DFT results

alpha-quartz SiO2 (P3_221), magnesium-on-silicon substitution complexed with a hydrogen interstitial defect, net magnetization 0 μB (q = +1), 1 μB (q = 0), metastable geometry for q = 0 by hybrid DFT (HSE06) (remark: it has rearranged away from the named sites) -> mass-weighted lattice relaxation ΔQ between the +1 and 0 charge states 8.93 amu^½ Å, peak atomic displacement for the +1/0 charge-state pair 0.97 angstrom
bixbyite In2O3, oxygen vacancy complexed with an oxygen vacancy, net magnetization 1 μB (q = +3), 0 μB (q = +2), metastable geometry for q = +3 by hybrid DFT (HSE06) (remark: one charge is never the lowest (negative U); the pair isn't bound at some charges) -> mass-weighted lattice relaxation ΔQ between the +3 and +2 charge states 3.06 amu^½ Å, peak atomic displacement for the +3/+2 charge-state pair 0.24 angstrom
corundum (Al2O3), gold interstitial defect, total spin moment of 0 μB in the +5 charge state and 1 μB in the +4 charge state by HISS (remark: the same atoms are lower as another defect; one charge is never the lowest (negative U); an unsure charge correction) -> mass-weighted lattice relaxation ΔQ between the +5 and +4 charge states 1.59 amu^½ Å, peak atomic displacement for the +5/+4 charge-state pair 0.19 angstrom
4H-SiC, cobalt-on-silicon substitution, at a hexagonal (h) Si lattice site, total spin moment 3 μB in the 0 charge state and 4 μB in the -1 charge state, a metastable rather than ground state in the 0 charge state by HISS (remark: the spin is unsure) -> mass-weighted lattice relaxation ΔQ between the 0 and -1 charge states 0.76 amu^½ Å, peak atomic displacement for the 0/-1 charge-state pair 0.06 angstrom
beta-Si3N4, iridium-on-silicon substitution, total spin moment of 1 μB in the 0 charge state and 2 μB in the -1 charge state by DD-r2SCAN (remark: the spin is unsure) -> mass-weighted lattice relaxation ΔQ between the 0 and -1 charge states 1.63 amu^½ Å, peak atomic displacement for the 0/-1 charge-state pair 0.14 angstrom
interstitial H near the interface of pseudomorphic Ge on Si(001), 2.7 Å into the Si from interface 1, bonded to 1 Ge + 1 Si at charge +1, bonded to 1 Si at charge -1 by hybrid DFT (HSE06) (remark: one site in one model; one charge is only metastable; its depth differs with its charge; this method missed its lab check; includes rebonding) -> 1D configuration coordinate offset ΔQ, charge states +1/-1 6.8 amu^½ Å
wurtzite ZnO (P63mc), interstitial N, net spin 2 μB at charge +1 and 1 μB at charge 0 by HISS -> mass-weighted lattice relaxation ΔQ between the +1 and 0 charge states 2.61 amu^½ Å, peak atomic displacement for the +1/0 charge-state pair 0.16 angstrom
monoclinic HfO2 (P21/c), La on Hf's site next to interstitial H, net spin 2 μB at charge +2 and 1 μB at charge +1 by hybrid DFT (HSE06) (remark: the same atoms are lower as another defect) -> mass-weighted lattice relaxation ΔQ between the +2 and +1 charge states 3.33 amu^½ Å, peak atomic displacement for the +2/+1 charge-state pair 0.15 angstrom
wurtzite GaN (P6_3mc), tin-on-gallium substitution complexed with a gallium vacancy, total spin moment of 3 μB in the +1 charge state and 2 μB in the 0 charge state by DD-r2SCAN (remark: the spin is unsure) -> mass-weighted lattice relaxation ΔQ between the +1 and 0 charge states 1.98 amu^½ Å, peak atomic displacement for the +1/0 charge-state pair 0.14 angstrom
diamond cubic Si, manganese at a substitutional site, total spin moment of 2 μB in the +1 charge state and 3 μB in the 0 charge state by DD-r2SCAN (remark: may be a broken-symmetry spin state) -> mass-weighted lattice relaxation ΔQ between the +1 and 0 charge states 1.53 amu^½ Å, peak atomic displacement for the +1/0 charge-state pair 0.09 angstrom
β-Ga2O3 (C2/m), Tc on Ga's site, on the Ga site with 4 O neighbours at a mean 1.84 Å, net spin 1 μB at charge +3 and 2 μB at charge +2, in a metastable form at charge +2 by DD-r2SCAN -> mass-weighted lattice relaxation ΔQ between the +3 and +2 charge states 2.15 amu^½ Å, peak atomic displacement for the +3/+2 charge-state pair 0.09 angstrom
interstitial H near the a-Al2O3/a-InGa3Zn2O8 interface, depth of 3.0 Å in amorphous InGa3Zn2O8 from interface 2, 1 O neighbor(s) in charge state +1, 1 Ga and 1 In neighbor(s) in charge state -1 by hybrid DFT (HSE06) (remark: one site in one model; one charge is only metastable; the glass itself may hold the carrier; not converged with the cell's size; its depth differs with its charge; this method missed its lab check; includes rebonding) -> 1D configuration coordinate offset ΔQ, charge states +1/-1 16.5 amu^½ Å
wurtzite AlN (P63mc), Si on N's site, net spin 2 μB at charge +3 and 3 μB at charge +2 by DFT (r2SCAN) (remark: one charge is never the lowest (negative U); the spin is unsure) -> mass-weighted lattice relaxation ΔQ between the +3 and +2 charge states 5.58 amu^½ Å, peak atomic displacement for the +3/+2 charge-state pair 0.68 angstrom
ZrHfO4 (Pc), magnesium-on-hafnium substitution, net magnetization 1 μB (q = +1), 0 μB (q = 0), metastable geometry for q = 0 by hybrid DFT (HSE06) (remark: the same atoms are lower as another defect) -> mass-weighted lattice relaxation ΔQ between the +1 and 0 charge states 2.79 amu^½ Å, peak atomic displacement for the +1/0 charge-state pair 0.19 angstrom
MgO (Fm-3m), sulfur-on-oxygen substitution, total spin moment of 0 μB in the +4 charge state and 1 μB in the +3 charge state by DFT (r2SCAN) (remark: one charge is never the lowest (negative U); the spin is unsure; an unsure charge correction; one charge would lose its carrier to a band) -> mass-weighted lattice relaxation ΔQ between the +4 and +3 charge states 9.51 amu^½ Å, peak atomic displacement for the +4/+3 charge-state pair 1.23 angstrom
Si on C's site near the interface of SiO2 on 4H-SiC(11-20), 3.7 Å into the 4H-SiC from interface 2, at a site bonded to 4 Si by hybrid DFT (HSE06) (remark: one site in one model; includes a wider rearrangement of the stack; not converged with the cell's size; its depth differs with its charge; this method missed its lab check; includes rebonding) -> 1D configuration coordinate offset ΔQ, charge states +2/0 17.2 amu^½ Å